## crystalline BP (F-43m) containing 3.12 Be_B impurities per hundred B sites (1.3×10²¹ cm⁻³), host at its undoped r2SCAN lattice constants, with an ordered array of neutral impurities
r²SCAN results
remark: not checked against measurements
⟨Δa/a⟩ expected on full cell relaxation: 0.252 %
linear lattice dilation per unit dopant density: 1.88 Å^3
calculated band gap change due to dopant-induced lattice strain alone: 0.010 eV

## 2H polytype of MoTe₂ (P63/mmc) with rhenium replacing 12.5% of the molybdenum (1.6×10²¹ dopant atoms per cm³), bulk layered crystal, periodic array of neutral dopants, at the undoped r2SCAN+rVV10 lattice, site symmetry mm2
r2SCAN+rVV10 results
remark: not checked against measurements; another form is close in energy, and other methods may prefer it
⟨Δa/a⟩ expected on full cell relaxation: 0.007 %
c-axis lattice strain upon cell relaxation: -0.234 %
strain ⊥ c expected on cell optimisation: 0.128 %
linear lattice dilation per unit dopant density: 0.04 Å^3
calculated band gap change due to dopant-induced lattice strain alone: -0.016 eV

## F-43m SiGe host with lead incorporated at 1.56% of the germanium lattice positions (3.7×10²⁰ cm⁻³), atomically ordered alloy, neutral dopants on a regular lattice, r2SCAN cell of the dopant-free crystal
r²SCAN results
remark: not checked against measurements
⟨Δa/a⟩ expected on full cell relaxation: 0.169 %
linear lattice dilation per unit dopant density: 4.60 Å^3
calculated band gap change due to dopant-induced lattice strain alone: 0.008 eV

## InP:Sn (F-43m, N_Sn = 3.1×10²⁰ cm⁻³, 1.56% of P sites), periodic doping with neutral atoms, cell held at the pristine r2SCAN+rVV10 size and shape
r²SCAN results
remark: not checked against measurements
⟨Δa/a⟩ expected on full cell relaxation: 0.175 %
linear lattice dilation per unit dopant density: 5.72 Å^3
calculated band gap change due to dopant-induced lattice strain alone: -0.031 eV